Cu3SbS4 (Pmn21, orthorhombic), tellurium-for-sulfur substitution (site 3 of 3), 1 out of 16
functional: PET-MAD-S 1.6 (machine-learned potential)
energy of substitution: 0.76 eV

Zn2OSe (I-42d), As substituting for Se, 1 in 8
functional: MS1
remark: doubtful: it includes the strain energy of another functional's geometry
energy of substitution: 2.08 eV

NbPd14Ag (P4/mmm), Zn substituting for Pd (site 1 of 5), 1 in 28
functional: DFT (r2SCAN)
energy of substitution: -1.19 eV

L10 AlTi, silver-for-titanium substitution, 1 out of 16
functional: optB88-vdW
remark: doubtful: it includes the strain energy of another functional's geometry
energy of substitution: 1.15 eV

CrTi2NbN4 (P2/m), Mo substituting for Nb, 1 in 4
functional: DFT (PBEsol)
energy of substitution: 1.38 eV

SnPt5P (P4/mmm, tetragonal), palladium-for-platinum substitution (11-fold site), 1 out of 20
functional: hybrid DFT (HSE06)
energy of substitution: -0.29 eV

La4GeBiTe2 (P2/m, monoclinic), molybdenum-for-bismuth substitution, 1 out of 4
functional: hybrid DFT (HSE06)
energy of substitution: 5.08 eV

stephanite (Ag5SbS4), cadmium-for-antimony substitution, 1 out of 4
functional: r2SCAN+SOC
remark: doubtful: it includes the strain energy of another functional's geometry
energy of substitution: 0.46 eV

ordered WS0.5Te1.5 (Pmn21, orthorhombic), chlorine-for-sulfur substitution, 1 out of 4
functional: rVV10
energy of substitution: 1.32 eV

GaAl6NP6 (Cm), Cd substituting for Al (site 2 of 6), 1 in 18
functional: TM
remark: doubtful: it includes the strain energy of another functional's geometry
energy of substitution: 2.12 eV

Hf2SSe3 (P3m1), Bi substituting for Hf (next to 6 Se), 1 in 8
functional: MACE-MPA-0+D3(BJ) (machine-learned potential)
energy of substitution: 4.08 eV

La2MgN2 (I4/mmm, tetragonal), cadmium-for-magnesium substitution, 1 out of 5
functional: rMS-RPBEl
remark: doubtful: it includes the strain energy of another functional's geometry
energy of substitution: 0.27 eV

ScYCS (R3m, rhombohedral), nitrogen-for-carbon substitution, 1 out of 13
functional: hybrid DFT (HSE06)
remark: doubtful: it includes the strain energy of another functional's geometry
energy of substitution: -2.60 eV

SC16 GaAs, scandium-for-gallium substitution, 1 out of 16
functional: PET-MAD-S 1.6 (machine-learned potential)
energy of substitution: -1.20 eV

thortveitite-type In2Ge2O7 (C2/m, monoclinic), platinum-for-indium substitution, 1 out of 6
functional: DFT (r2SCAN)
energy of substitution: 4.96 eV

Zn7AgBa2 (P-4m2, tetragonal), cadmium-for-zinc substitution (site 3 of 5), 1 out of 28
functional: hybrid DFT (HSE06)
energy of substitution: -0.10 eV

γ′-Co3Ta, yttrium-for-tantalum substitution, 1 out of 8
functional: DFT (r2SCAN)
energy of substitution: 2.13 eV

Cd2ZnSe3 (Imm2), As substituting for Se (next to 2 Cd and 2 Zn), 1 in 15
functional: DFT (r2SCAN)
energy of substitution: 2.22 eV

ilmenite-type ZnSnO3 (R-3), Se substituting for Sn, 1 in 8
functional: DFT (r2SCAN)
energy of substitution: 4.66 eV

InZrSc (P63/mmc, hexagonal), zinc-for-indium substitution, 1 out of 12
functional: DFT (r2SCAN)
energy of substitution: 0.70 eV

Y2TeSe (P63/mmc), I substituting for Se, 1 in 8
functional: PET-MAD-S 1.6 (machine-learned potential)
energy of substitution: 2.64 eV

InTiHf2C (P2/m, monoclinic), lead-for-indium substitution, 1 out of 6
functional: DFT (PBEsol)
remark: doubtful: it relaxed to a cell whose proportions differ from the given one's by over 8%
energy of substitution: 0.61 eV

MnSc2TeO8 (Cmmm, orthorhombic), niobium-for-tellurium substitution, 1 out of 4
functional: DFT (PBEsol)
energy of substitution: -4.65 eV

BiSn4La3 (I4/mcm, tetragonal), magnesium-for-tin substitution, 1 out of 16
functional: DFT (PBEsol)
energy of substitution: 0.37 eV